a-HfO2 functionalized with OH at 6.7 groups/nm², surface Hf atom (bonded to 6 O, and to O of the adsorbate; 3.0 Å below the adsorbate-free surface's top heavy atom) beside intact adsorbed BuOH, coverage 0.84 per nm²
functional: r2SCAN+rVV10
remark: one small patch, and a learned potential made the glass
distance from Hf to its nearest bonded O neighbour: 2.06 Å
longest Hf-O bond distance: 2.35 Å
length of the Hf-O bond to the adsorbed species: 2.26 Å